| compound | space group | case | functional | result |
|---|---|---|---|---|
| MgAu₂ZnAl | P3m1, No. 156 | - | hybrid DFT (HSE06) | density of states within about 0.2 eV of the Fermi level 0.207 states/eV per atom |
| Ti3Cu4Ga2 | P-62m | - | DFT-PBEsol | density of states within about 0.2 eV of the Fermi level 0.668 states/eV per atom; shear modulus (Hill average) 53.64 GPa; Young's modulus (Hill average) 143.3 GPa; elastic constant C11 223.1 GPa; elastic constant C12 81.96 GPa; elastic constant C13 135.9 GPa |
| Nb₂MoRu | Fm-3m, No. 225 | - | DFT (LDA) | density of states within about 0.2 eV of the Fermi level 0.537 states/eV per atom; mean Fermi velocity 3.631 10⁵ m/s |
| HfNi₂Si₂ | I4/mmm, No. 139 | at 10 GPa | r2SCAN+rVV10 | density of states within about 0.2 eV of the Fermi level 0.493 states/eV per atom |
| AuSnAs | P3m1, No. 156 | - | rMS-RPBEl | density of states within about 0.2 eV of the Fermi level 0.447 states/eV per atom |
| PdCu₄Sb | F-43m, No. 216 | - | DFT-PBEsol | density of states within about 0.2 eV of the Fermi level 0.395 states/eV per atom; shear modulus (Hill average) 33.86 GPa; Young's modulus (Hill average) 94.20 GPa; elastic constant C11 181.3 GPa; elastic constant C12 125.7 GPa; elastic constant C44 38.64 GPa |
| SrAu₂MgSn | I-4m2, No. 119 | in the SrAu₂ZnSn lattice | DFT-PBEsol | density of states within about 0.2 eV of the Fermi level 0.544 states/eV per atom; Drude plasma energy (mean over directions) 5.144 eV; Drude plasma energy (in the basal plane) 5.140 eV; Drude plasma energy (along c) 5.154 eV; resistivity times mean free path, ρλ (mean over directions) 12.97 10⁻¹⁶ Ω m²; resistivity times mean free path, ρλ (in the basal plane) 12.21 10⁻¹⁶ Ω m² |
| Zr₂RuGe | P2₁/m, No. 11 | in the Zr₂CoGe lattice | DFT-PBEsol | density of states within about 0.2 eV of the Fermi level 0.668 states/eV per atom |
| ZrRhNiCu | Pmmm, No. 47 | - | WC | density of states within about 0.2 eV of the Fermi level 0.316 states/eV per atom; mean Fermi velocity 2.904 10⁵ m/s |
| PtSnTe₃S | P3m1, No. 156 | -1% strain applied along the [11-20] axis | SCAN+rVV10 | density of states within about 0.2 eV of the Fermi level 0.415 states/eV per atom; energy relative to the unstrained cell 0.355 meV/atom; uniaxial stress, positive in tension -0.669 GPa |
| Pt₃SSe₅ | P3m1, No. 156 | - | rVV10 | density of states within about 0.2 eV of the Fermi level 0.261 states/eV per atom |
| LaPd₄Zn₂ | I4/mmm, No. 139 | - | r2SCAN+rVV10 | density of states within about 0.2 eV of the Fermi level 0.362 states/eV per atom |